4H-SiC(1-100)/SiO2 interface structure, Si atom (bonded to 4 O at 1.60 to 1.64 Å; 4.8 Å from the defect's centre; 4.0 Å into the amorphous SiO2 from the other interface) at interstitial C (charge 0; 5.7 Å into the amorphous SiO2 from the interface) in a stack / r²SCAN ΔSCF on HSE06 geometries (remark: atoms' shifts narrowly missed their lab check; one small model of the interface; the frozen core made Si's shifts 12% too large in test molecules; includes this model's interface dipole) / core-level Si 2p binding-energy shift (relative to the mean line inside the 4H-SiC without the defect): 2.64 eV